Computed values

Mg7Zr2 [P-31m] | r2SCAN meta-GGA | Re(ε) at 633 nm: -13 | imaginary part of the dielectric function at 633 nm: 29
ordered ScSb0.5P0.5 [R-3m] | r2SCAN meta-GGA | unscreened intraband plasma energy: 2.99 eV | smallest eigenvalue of the unscreened plasma frequency tensor: 2.62 eV | lowest plasmon frequency: 16.55 eV | solar absorptance αs (opaque): 57 % | daylight transmission at 10 nm thickness: 34 % | hyperbolic bandwidth: 0.00 eV
Ce2ThO6 [I4/mmm] | r²SCAN shifted to the HSE06 gap | n(0): 2.29 | high-frequency dielectric constant ε∞: 5.26 | n at 589 nm: 2.41 | long-wavelength birefringence: 0.001 | birefringence Δn at 589 nm: 0.000 | Abbe number: 14
C8H16CuIN4S2 [C2/c] | r²SCAN+rVV10 | energy above the convex hull: 149 meV per atom | cohesive energy: 4.21 eV per atom | ρ_calc: 2.08 g/cm³ | E_form (SOC): -0.148 eV per atom
RbK3Th2Te6 [C2/m] | r²SCAN+rVV10 | EFG Vzz (Rb): 3.35 ×10²¹ V/m² | ηQ(Rb): 0.91 | Rb quadrupolar coupling magnitude: 10.8 MHz | frequency of the uppermost Rb NQR line: 6.12 MHz | EFG Vzz (Th): -11.0 ×10²¹ V/m² | ηQ(Th): 0.75
HgGeSe [Pmn21] | HSE06 hybrid DFT | calculated smallest direct band-gap energy Eg,dir: 1.30 eV | calculated band gap including spin-orbit coupling: 0.45 eV | calculated lowest direct energy gap with spin–orbit effects: 1.21 eV
RuPd8 [I4/mmm] | r2SCAN meta-GGA | average Bader charge of Ru: 0.47 e | average Bader charge of Pd: -0.06 e
Cr4Ni [Fmmm] | r2SCAN meta-GGA | plasma frequency: 2.58 eV | RMS Fermi velocity: 2.35 ×10⁵ m/s | λ × ρ0: 20.1 ×10⁻¹⁶ Ω m² | lowest free-carrier plasma energy: 2.08 eV | ħω_p (max): 3.08 eV | ρλ product along the best axis: 13.6 ×10⁻¹⁶ Ω m²